Simulation summary

- initially bare Mo(100), then modified (added Cl: 2.5 per nm²), recoil ejection of MoCl from the surface, kick along the outward normal to the group MoCl as a whole with ligands that it shared with its neighbours, which has 9 Mo-Mo and 1 Cl-Mo bonds to the surface and whose Mo lies 2.12 Å below the highest atom, 0.79 nm² cell at 0 K, one trajectory after a recoil of 8.093 eV: r²SCAN molecular dynamics rise of the MoCl (at 177.6 fs) 3.53 Å, rise of the MoCl (at 226.72 fs) 4.00 Å